When the reactant complex of the gas-phase reaction Ti(N(CH3)2)4 + SiH3NHSiH3 → Ti(N(SiH3)2)(N(CH3)2)3 + HN(CH3)2 (singlet; second reactant: a molecular model of an imide bridge; surface modeled: silicon nitride) is calculated with ωB97X-D3(BJ), the H-N distance (bond that the reaction forms) is 2.04 Å and the H-N Mayer bond order (bond that the reaction forms) is 0.05. We ran ωB97X-D3(BJ) on the transition state of the gas-phase addition Mo((CH3)3CN)2(N(CH3)2)2 + N2H4 → Mo((CH3)3CNH)((CH3)3CN)(N(CH3)2)2(NH2NH) (on the singlet potential energy surface) and found that its H-N distance (breaking bond) is 1.32 Å, its H-N Mayer bond order (breaking bond) is 0.41, its Mo-N distance (forming bond) is 2.30 Å, its Mo-N Mayer bond order (forming bond) is 0.67, its H-N distance (forming bond) is 1.26 Å and its H-N Mayer bond order (forming bond) is 0.45.